Computed values

At the r²SCAN+rVV10 level, the Rh(100) (Fm-3m)/Ca3V2O8(100) (C2/m) interface (remark: this method failed a lab check: work of separation) shows a work per unit area to separate the interface into two free surfaces of 1.11 J/m².